Compound & System & Theory & Remark & Stable charge across the gap of Si [e] \\
\hline
O vacancy near the interface of Al-doped HfO2/SiO2 on Si(001) & 0.5 Å into the amorphous SiO2 from interface 2, the first interface of SiO2 with HfO2 & TASK & one site in one model; shallow levels aren't counted & 0.00 \\